Simulation summary

Task: estimate the r²SCAN result for LiSi2BN4 (Pmc21).
Answer: calculated density 3.23 g cm⁻³, E_hull (compound itself excluded from the hull) 192 meV atom⁻¹ and E_coh per atom 5.68 eV/atom

Task: estimate the r²SCAN result for HfGe2O6 (No. 162).
Answer: calculated density 7.50 g cm⁻³, E_hull (compound itself excluded from the hull) 28 meV atom⁻¹ and E_coh per atom 5.93 eV/atom

Task: estimate the r2SCAN+D3 result for MgF2·4H2O (P21/c).
Answer: calculated density 1.79 g cm⁻³

Task: estimate the r²SCAN result for AgNiCl3 (R-3).
Answer: calculated density 4.37 g cm⁻³, E_hull (compound itself excluded from the hull) 33 meV atom⁻¹ and E_coh per atom 3.15 eV/atom

Q: What does r2SCAN+rVV10 give for (H3O)2NaAl3F12 (No. 194)?
A: The calculated density is 2.49 g cm⁻³, the E_hull (compound itself excluded from the hull) is 9 meV atom⁻¹ and the E_coh per atom is 4.55 eV/atom.

Q: What does r²SCAN give for TiTeBr (No. 6)?
A: The calculated density is 4.94 g cm⁻³, the E_hull (compound itself excluded from the hull) is 64 meV atom⁻¹ and the E_coh per atom is 3.83 eV/atom.

Task: estimate the GGA-PBE result for lithium antimony hexafluoride (No. 149).
Answer: calculated density 3.77 g cm⁻³, E_hull (compound itself excluded from the hull) 22 meV atom⁻¹ and E_coh per atom 3.89 eV/atom

Q: What does r²SCAN give for Cs18Cu5O6Te6 (No. 2)?
A: The calculated density is 4.13 g cm⁻³, the E_hull (compound itself excluded from the hull) is 29 meV atom⁻¹ and the E_coh per atom is 2.93 eV/atom.

Q: What does r²SCAN give for Be2FeO3 (No. 8)?
A: The calculated density is 4.10 g cm⁻³, the E_hull (compound itself excluded from the hull) is 113 meV atom⁻¹ and the E_coh per atom is 5.81 eV/atom.

Q: What does r2SCAN+D4 give for PtS2Cl6 (No. 2)?
A: The calculated density is 3.44 g cm⁻³ and the E_hull (compound itself excluded from the hull) is 55 meV atom⁻¹.

Q: What does r2SCAN+rVV10 give for Pb3Ta4O13 (R3m)?
A: The calculated density is 8.80 g cm⁻³, the E_hull (compound itself excluded from the hull) is 13 meV atom⁻¹ and the E_coh per atom is 6.65 eV/atom.

Q: What does r²SCAN give for RbZnUTe3 (No. 63)?
A: The calculated density is 5.81 g cm⁻³, the E_hull (compound itself excluded from the hull) is 6 meV atom⁻¹ and the E_coh per atom is 3.47 eV/atom.

Task: estimate the r²SCAN result for BaPtTe (No. 194).
Answer: calculated density 8.72 g cm⁻³, E_coh per atom 4.62 eV/atom and DOS(E_F) 0.075 per eV per atom

Task: estimate the r²SCAN result for RbBaF3 (No. 148).
Answer: calculated density 3.89 g cm⁻³ and E_coh per atom 4.65 eV/atom

Task: estimate the r²SCAN result for double perovskite Cs2KBiF6.
Answer: calculated density 4.73 g cm⁻³, E_hull (compound itself excluded from the hull) 5 meV atom⁻¹ and E_coh per atom 3.83 eV/atom

Q: What does r2SCAN+rVV10 give for Rb2Co2O5 (No. 12)?
A: The calculated density is 4.48 g cm⁻³, the E_hull (compound itself excluded from the hull) is 127 meV atom⁻¹ and the E_coh per atom is 4.21 eV/atom.